Computed values

Q: What does r2SCAN+rVV10 give for Li$_2$C$_5$O$_5$·2H$_2$O (space group C2/c, No. 15)?
A: The conduction-band effective mass at 2° from the c axis is 4.6 m_e and the electron effective mass along b is 9.4 m_e.

Q: What does r2SCAN give for PtCuSi (space group Pnma)?
A: The electric field gradient V$_{zz}$ at Cu is -3.19 ×10²¹ V/m², the asymmetry parameter of the electric field gradient at Cu is 0.52, the magnitude of the Cu quadrupole coupling constant is 17.0 MHz, the Cu NQR frequency ν$_{NQR}$ (highest line) is 8.85 MHz, the electric field gradient V$_{zz}$ at Si is 4.85 ×10²¹ V/m² and the asymmetry parameter of the electric field gradient at Si is 0.48.

Q: What does r2SCAN give for Ba$_2$Pd$_2$Sn (space group C2/c, No. 15)?
A: The C11 is 66.7 GPa, the C12 is 33.8 GPa, the C13 is 38.0 GPa, the C22 is 73.5 GPa, the C23 is 37.7 GPa and the C33 is 73.5 GPa.

Task: estimate the r2SCAN result for TiWCr$_4$ (space group F$\bar{4}$3m, No. 216).
Answer: DOS at E$_F$ with SOC 0.89 per eV per atom and E$_{coh}$ (SOC) 4.22 eV/atom